First-principles data

Task: estimate the r2SCAN+U result for Co3O3(PO4) (R3m, #160).
Answer: total magnetic moment per atom 0.00 μ_B/atom

Task: estimate the r2SCAN+U result for Na3Y2MoO6 (C2/m, #12).
Answer: total magnetic moment per atom 0.00 μ_B/atom

Q: What does r2SCAN+U give for AgMnO3 (P-1, #2)?
A: The total magnetic moment per atom is 0.40 μ_B/atom.

Q: What does r2SCAN+U+rVV10 give for KFe2Br8 (C2/m, #12)?
A: The total magnetic moment per atom is 0.00 μ_B/atom.

Task: estimate the r2SCAN+U+rVV10 result for KPbTiCl6 (Cc).
Answer: total magnetic moment per atom 0.11 μ_B/atom

Q: What does r2SCAN meta-GGA give for ZrFeAs2 (P4/nmm)?
A: The total magnetic moment per atom is 0.00 μ_B/atom.

Q: What does r2SCAN meta-GGA give for K2Cu2US4 (C2/m, #12)?
A: The total magnetic moment per atom is 0.00 μ_B/atom.

Q: What does r2SCAN+rVV10 give for TlCu2PdCl8 (P-1, #2)?
A: The total magnetic moment per atom is 0.00 μ_B/atom.

Task: estimate the r2SCAN meta-GGA result for Mn5Al (C2/m, #12).
Answer: total magnetic moment per atom 0.00 μ_B/atom

Task: estimate the r2SCAN+U result for BaCuAs2O7 (P2_1/c, #14).
Answer: total magnetic moment per atom 0.00 μ_B/atom

Q: What does r2SCAN meta-GGA give for Rb8Tl11 (R-3c, #167)?
A: The total magnetic moment per atom is 0.04 μ_B/atom.

Task: estimate the r2SCAN meta-GGA result for Li2PaIrO6 (R-3, #148).
Answer: total magnetic moment per atom 0.00 μ_B/atom